* alpha-GaN, iron dopant on a gallium site paired with a zinc dopant on a gallium site, charge -1, spin 5/2, about Cs symmetry, nucleus: Ga with 4 N at 1.91 to 1.96 Å, 3.19 Å from the atom with the most spin, mean of 2 alike: HSE (remark: the isotropic part lacks core polarization) gallium-69 contact hyperfine constant 5.91 MHz, ⁶⁹Ga anisotropic hyperfine parameter b (A∥ = a + 2b) 0.86 MHz